Calculated properties

rev-vdW-DF2 run on Zr2SnSe6 (space group P-31m, no. 162) finished: bulk elastic modulus = 31 GPa
r²SCAN run on Mo3Pd (space group Pm-3n, no. 223), cell parameters taken from Nb3Pd finished: bulk elastic modulus = 145 GPa
SevenNet-0 (machine-learned potential) run on PdNi2AgIn6 (space group Pm, no. 6) finished: bulk elastic modulus = 78 GPa
MACE-MPA-0 (machine-learned potential) run on Hg2Zn2SeTe3 (space group P-4m2) finished: bulk elastic modulus = 41 GPa
MACE-MPA-0 (machine-learned potential) run on MgHf4Co5 (space group P4/mmm, no. 123) finished: bulk elastic modulus = 124 GPa
GGA-PBEsol run on MgZrPdAg (space group F-43m, no. 216) finished: bulk elastic modulus = 119 GPa
GGA-PBEsol run on VAg3 (space group I4/mmm, no. 139) (remark: not the ground state) finished: bulk elastic modulus = 115 GPa
GGA-PBEsol run on ZnPd3 (space group P63/mmc, no. 194) finished: bulk elastic modulus = 182 GPa
SevenNet-l3i5 (machine-learned potential) run on CoCu5 (space group Cmmm, no. 65), pressurized to 5 GPa finished: bulk elastic modulus = 209 GPa
GGA-PBEsol run on SnGePb10 (space group P3m1) finished: bulk elastic modulus = 33 GPa
HSE run on Li2SiWO6 (space group R3) finished: bulk elastic modulus = 106 GPa
GGA-PBEsol run on GaN (space group P42/mnm, no. 136) finished: bulk elastic modulus = 176 GPa; vs experiment: GaN (hexagonal, P63mc): bulk modulus 188 GPa
HSE run on CaPtPdGe2 (space group I-4m2), on the lattice of CaCoPdGe2 finished: bulk elastic modulus = 115 GPa
PET-OMat-S (machine-learned potential) run on Y2Pt10Cd3Ga (space group Amm2, no. 38) finished: bulk elastic modulus = 155 GPa
GGA-PBEsol run on CoNi3 (space group I4/mmm, no. 139) finished: bulk elastic modulus = 234 GPa
SevenNet-0 (machine-learned potential) run on SrNi2Ga2 (space group I4/mmm, no. 139) finished: bulk elastic modulus = 53 GPa
WC run on CsH (space group Fm-3m, no. 225), cell parameters taken from RbH finished: bulk elastic modulus = 18 GPa; vs experiment: unstrained CsH (NaCl structure, Fm-3m): bulk modulus 8 GPa
HSE run on Sc5Co4Si (space group P4/mmm, no. 123) finished: bulk elastic modulus = 86 GPa
GGA-PBEsol run on TiNb2Ga3 (space group Cmmm) finished: bulk elastic modulus = 152 GPa
r²SCAN run on L12 LuPd3 finished: bulk elastic modulus = 149 GPa
PET-OMAD-S (machine-learned potential) run on Ba2In (space group P-62m, no. 189) finished: bulk elastic modulus = 17 GPa
SevenNet-l3i5 (machine-learned potential) run on Al7As3Sb4 (space group R3m) finished: bulk elastic modulus = 55 GPa
vdW-DF-C09 run on NaAlSiTe4 (space group I-4, no. 82) finished: bulk elastic modulus = 16 GPa
PET-MAD-S 1.6 (machine-learned potential) run on SrNbNO2 (space group P4mm, no. 99) finished: bulk elastic modulus = 105 GPa
GGA-PBEsol run on Ni2PbGa2 (space group P63/mmc, no. 194), cell parameters taken from Pt2PbGa2 finished: bulk elastic modulus = 39 GPa
PET-OMat-S (machine-learned potential) run on Mg7S5Se2 (space group R-3m, no. 166) finished: bulk elastic modulus = 70 GPa
SevenNet-0 (machine-learned potential) run on CuCoP2O7 (space group C2, no. 5) finished: bulk elastic modulus = 85 GPa
GGA-PBEsol run on AlCo (space group Pnma, no. 62) finished: bulk elastic modulus = 177 GPa; vs experiment: AlCo (CsCl type, Pm-3m): bulk modulus 162 GPa
GGA-PBEsol run on Pd5Sn (space group Pmmn, no. 59) finished: bulk elastic modulus = 189 GPa
PET-MAD-S 1.6 (machine-learned potential) run on Mg5Au3 (space group Cmmm, no. 65) finished: bulk elastic modulus = 66 GPa
SevenNet-l3i5 (machine-learned potential) run on NbCo8 (space group I4/mmm, no. 139) finished: bulk elastic modulus = 190 GPa
PET-OMat-S (machine-learned potential) run on HfZr2VN4 (space group Cm, no. 8) finished: bulk elastic modulus = 236 GPa